First-principles data

## CsCl-type RhIn, -1.6% (110) biaxial strain
HISS results
lowest optical phonon at the zone centre (negative if imaginary): 172.2 cm⁻¹

## tetragonal Ag3Al5 [P4mm]
MS-B86bl results
density of states within about 0.2 eV of the Fermi level: 0.274 states/eV per atom